{"compound": "Fe2AsCl", "space_group": "No. 99", "method": "rev-vdW-DF2", "computed bandgap [eV]": 0.00}
{"compound": "RuPt4", "space_group": "No. 71", "method": "PBEsol", "atomic volume [A^3/atom]": 14.7}
{"compound": "(100) Lu2Pd2In surface", "space_group": "No. 127", "system": "7.5 Å thick film", "method": "optB86b-vdW", "electron work function [eV]": 3.60}
{"compound": "Ba2NbRuO6", "space_group": "Fm-3m", "system": "La substituting for Ba, 1 in 8", "method": "r²SCAN", "total magnetic moment per cell [μB]": 2.999, "maximum spin magnetic moment on a single atom [μB]": 0.491}
{"compound": "CdBe4Se5", "space_group": "No. 119", "method": "HSE06", "computed bandgap [eV]": 3.27}
{"compound": "(10-10) Co2Cu surface", "space_group": "No. 164", "system": "6.4 Å thick film", "method": "PBEsol", "computed bandgap [eV]": 0.00}
{"compound": "K2TaSbO6", "space_group": "No. 225", "method": "LDA", "computed largest eigenvalue gap in the neighborhood of the Fermi level [eV]": 2.333, "computed occupied-unoccupied gap [eV]": 2.333}
{"compound": "macedonite (lead titanate)", "system": "In_Pb defect, In doping level: 25%", "method": "LDA+U", "computed largest eigenvalue gap in the neighborhood of the Fermi level [eV]": 0.836, "computed occupied-unoccupied gap [eV]": 0.000}
{"compound": "FeRh (iron rhodium)", "system": "(110)-oriented film, thickness t ≈ 10 Å", "method": "LDA", "DOS within ~0.2 eV of EF [states/eV per atom]": 0.968, "spin polarization P close to the Fermi level [%]": -56.89, "maximum spin magnetic moment on a single atom [μB]": 3.233}
{"compound": "(010) TaWGeSi3 surface", "space_group": "No. 38", "system": "4.6 Å thick film", "method": "MS2", "remark": "doubtful: it includes the strain energy of another functional's geometry", "E_surf [J m-2]": 2.24}
{"compound": "Ca2AsCl", "space_group": "No. 156", "system": "neutral V_As defect, 36-atom simulation cell", "method": "r²SCAN", "total magnetic moment per cell [μB]": 1, "maximum spin magnetic moment on a single atom [μB]": 0.026}
{"compound": "In2Ga4As5Sb", "space_group": "No. 8", "method": "PBE+D2", "remark": "doubtful: it includes the strain energy of another functional's geometry", "formation enthalpy [eV atom⁻¹]": -0.13}
{"compound": "1T-titanium disulfide", "system": "neutral Ti_i defect, 27-atom simulation cell", "method": "r2SCAN+rVV10", "DOS within ~0.4 eV of EF [states/eV per atom]": 0.397}
{"compound": "HgSnCO", "space_group": "R3m", "system": "(11-20) surface, 3.6 Å film", "method": "SevenNet-0 (machine-learned potential)", "E_surf [J m-2]": 0.38}
{"compound": "(001) rock salt vanadium carbide surface", "system": "18.5 Å thick film", "method": "revPBE", "computed bandgap [eV]": 0.00, "experiment": "bulk VC (NaCl type, Fm-3m): band gap 0 eV (a metal, no gap)"}
{"compound": "(010) Pb3Se2Te surface", "space_group": "No. 11", "system": "8.8 Å thick film", "method": "PBE", "remark": "doubtful: it includes the strain energy of another functional's geometry", "E_surf [J m-2]": 0.23}